First-principles data

Compound & Case & Theory & Remark & Result \\
\hline
nitrogen substituting for oxygen near the interface of amorphous Al$_2$O$_3$ on amorphous InGaZnO$_4$ & d$_{int}$ = 2.7 Å (in a-InGaZnO$_4$, from interface #2) & TASK & one site in one model; includes a wider rearrangement of the stack; the same calculation in HSE06 missed its lab check & +2/-1 CTL referenced to the VBM of amorphous InGaZnO$_4$ 1.02 eV \\
an O vacancy with added 2 H near the interface of amorphous SiO2 on amorphous InGaZnO4 (model 2) & 1.2 Å into the amorphous InGaZnO4 from interface 1 & TASK & one site in one model; one charge is only metastable; the glass itself may hold the carrier; the passivant doesn't stay bonded at the defect; the defect moves or rebonds away from this site; includes a wider rearrangement of the stack; an unsure charge correction; the same calculation in HSE06 missed its lab check & +4/+2 CTL referenced to the VBM of amorphous InGaZnO$_4$ 2.54 eV \\